{"formula": "Co0.25Mg0.75CrO4", "sg": "Cmcm", "case": "random alloy", "xc": "HSE", "theoretical band gap [eV]": 2.9}